Simulation summary

TlPb3Cl9 (space group Pm-3m)
functional: r2SCAN+rVV10
density: 5.75 g/cm3
E_hull (compound itself excluded from the hull): 133 meV/atom
cohesive energy (E_coh): 2.97 eV per atom